HSE06 on r2SCAN geometries run on amorphous InGaZnO4, O atom (bonded to 2 In and 2 Zn; 3.47 Å from the defect) at an O vacancy holding one H (charge -1; as H on metal; the missing O was bonded to 1 In and 3 Zn; nearest metals In at 1.4 Å, Zn at 2.2 Å, Zn at 2.4 Å, Zn at 3.0 Å and In at 3.2 Å) (remark: such values missed their lab check; a learned potential made the glass; metals trap two of the electrons, and in HSE06 such forms are almost never as stable as charge +1; includes a lasting rearrangement of the glass) finished: C_Q (e²qQ/h) of ¹⁷O = 3.80 MHz